r2SCAN run on NbHfCN (R3m) finished: density of states within about 0.2 eV of the Fermi level = 0.330 states/eV per atom, mean Fermi velocity = 6.674 10⁵ m/s